Calculated properties

Formula, Space group, Method, Remark, Result, measured
orthorhombic Sr2CuAu2 intermetallic, Immm, r²SCAN, -, Sr-4d N(EF) per eV per Sr atom 0.57; Cu-3d N(EF) per eV per Cu atom 0.076; Au-5d N(EF) per eV per Au atom 0.056, -
orthorhombic Sc2IrGa6 intermetallic, Cmmm, r²SCAN, -, electron occupation of the 3d subshell per scandium atom 1.9; Sc 3d-band center vs. EF (occupied states) -1.97 eV; electron occupation of the 5d subshell per iridium atom 8.1; Ir 5d-band center vs. EF (occupied states) -3.22 eV; electron occupation of the 4s subshell per gallium atom 1.0; Ga 4s-band center vs. EF (occupied states) -7.22 eV, -
RbLiZnO2, I-4m2, r²SCAN, -, 11 component of the elastic stiffness tensor in Voigt notation 141 GPa; 12 component of the elastic stiffness tensor in Voigt notation 19.1 GPa; 13 component of the elastic stiffness tensor in Voigt notation 25.7 GPa; 33 component of the elastic stiffness tensor in Voigt notation 90.4 GPa; 44 component of the elastic stiffness tensor in Voigt notation 9.8 GPa; 66 component of the elastic stiffness tensor in Voigt notation 50.1 GPa, -
ScCu4P2, R-3m, r²SCAN, -, ρλ along the worst axis 24.3 ×10⁻¹⁶ Ω m², -
triclinic Mn2Si4O11, P-1, r2SCAN+U, -, 45 component of the elastic stiffness tensor in Voigt notation 10.8 GPa; 46 component of the elastic stiffness tensor in Voigt notation 1.4 GPa; 56 component of the elastic stiffness tensor in Voigt notation -8.2 GPa, -
orthorhombic Y2Ru2Al intermetallic, Immm, r²SCAN, -, calculated bandgap 0.0 eV, -
rhombohedral GaNb3(PO4)6, R3, r²SCAN, -, mean net atomic charge of Ga from Bader analysis 2.20 e; mean net atomic charge of Nb from Bader analysis 3.04 e; mean net atomic charge of P from Bader analysis 3.92 e; mean net atomic charge of O from Bader analysis -1.45 e, -
cubic Ni2CoAl intermetallic, F-43m, r²SCAN, -, first-neighbor distance r(Ni–Al) 2.45 angstrom; first-neighbor distance r(Ni–Co) 2.45 angstrom; shortest Ni–Ni distance 2.45 angstrom, -
orthorhombic ScZn4Ga2 intermetallic, Cmmm, r²SCAN, -, spectral width of the hyperbolic regime 0.00 eV; mean imaginary dielectric constant ε₂ due to interband transitions at wavelengths of 800 to 2500 nm 37, -
monoclinic Tl3SBr, C2/m, r2SCAN+rVV10, -, density-of-states mass of conduction electrons 1.6 m_e; effective density of states in the conduction band at 300 K 4.9e+19 cm^-3; energy distance from the lowest conduction band to the next 0.32 eV; hole effective mass mh* 0.44 m_e; effective hole mass for density of states calculations 0.67 m_e; VB effective density of states at 300 K 1.4e+19 cm^-3, -
La2PtAu3Ge4, P-4m2, r²SCAN, -, ρ 10.9 g/cm³, -
orthorhombic LaSn intermetallic, Cmmm, r²SCAN, -, imaginary part of the interband dielectric function at 3 eV 14; imaginary part of the interband dielectric function at 5 eV 7.5, -
monoclinic K2RuCl2F4, C2/m, r²SCAN, -, absolute value of the nuclear quadrupole coupling constant of ruthenium 235 MHz; highest ν_NQR(Ru) 69.0 MHz; Vzz at the Cl nucleus 16.2 ×10²¹ V/m²; asymmetry parameter η of the Cl EFG tensor 0.26; absolute value of the nuclear quadrupole coupling constant of chlorine 32.0 MHz; highest ν_NQR(Cl) 16.2 MHz, -
trigonal ditantalum carbide, P-31m, r²SCAN, "metallic, and in good metals electrons carry most of the heat", Wiedemann–Franz electronic thermal conductivity at 300 K 24 W/(m·K); Pugh ratio (K/G) 1.89; longitudinal speed of sound 5.67 km/s; transverse speed of sound 3.15 km/s; Debye velocity 3.51 km/s; Debye temperature θD 436 K; amorphous limit of the lattice thermal conductivity 1.2 W/(m·K), -
Cu2IrIn, P4/mmm, r²SCAN, -, formation energy from the elements -0.1 eV atom⁻¹, -
monoclinic dibarium germanate, P21/m, r²SCAN, -, shear elastic modulus 18.4 GPa; Young's modulus 49.3 GPa; Poisson coefficient 0.34; ρ 5.41 g/cm³; bulk modulus 47.0 GPa; universal anisotropy index A^U 1.3, "Ba2GeO4 (orthorhombic, Pnma): density 5.71 g/cm³"
tetragonal scandium nickel phosphide ScNi4P3, P4/mmm, r²SCAN, -, 11 component of the elastic stiffness tensor in Voigt notation 290 GPa; 12 component of the elastic stiffness tensor in Voigt notation 92.5 GPa; 13 component of the elastic stiffness tensor in Voigt notation 141 GPa; 33 component of the elastic stiffness tensor in Voigt notation 297 GPa; 44 component of the elastic stiffness tensor in Voigt notation 85.7 GPa; 66 component of the elastic stiffness tensor in Voigt notation 48.4 GPa, -
orthorhombic rubidium strontium fluoride Rb2SrF4, Pbca, r²SCAN, -, Vzz at the Rb nucleus 2.72 ×10²¹ V/m²; asymmetry parameter η of the Rb EFG tensor 0.51; absolute value of the nuclear quadrupole coupling constant of rubidium 8.79 MHz; highest ν_NQR(Rb) 4.59 MHz; Vzz at the Sr nucleus -2.15 ×10²¹ V/m²; asymmetry parameter η of the Sr EFG tensor 0.72, -
monoclinic MgGeI4, C2/m, r2SCAN+rVV10, -, conduction-band effective mass along b 0.22 m_e; effective mass of electrons at an angle of 2° to the normal of the ab plane 0.52 m_e; effective mass mn* for electrons 2° away from the a axis 1.3 m_e, -
monoclinic K3Cr(CO3)(PO4), P21/m, HSE06, -, "calculated smallest direct band-gap energy Eg,dir 4.10 eV", -
triclinic Cu2Co(AsO4)2, P-1, HSE06, -, max. abs. magnetic moment per Co atom (within atomic spheres) 2.56 μB; max. abs. magnetic moment per Cu atom (within atomic spheres) 0.77 μB, -
Ag2GeS3, P21/c, r²SCAN, -, formation energy from the elements -0.3 eV atom⁻¹, "Ag2GeS3 (Cmc21): formation enthalpy -198 kJ/mol (298 K, EMF)"
calcium dihydroxide-II, -, r²SCAN, -, formation energy from the elements -2.0 eV atom⁻¹, "Ca(OH)2 (P-3m1): formation enthalpy -986.09 kJ/mol, or -2.044 eV/atom (single crystal, 298.15 K, solution calorimetry)"
monoclinic KMgBr2Cl, P21/m, r2SCAN+rVV10 shifted to the HSE06 gap, -, n∞ 1.72; electronic dielectric constant 2.96; refractive index at 589 nm 1.75; long-wavelength birefringence 0.022; birefringence at 589 nm 0.025; reciprocal dispersive power 40, -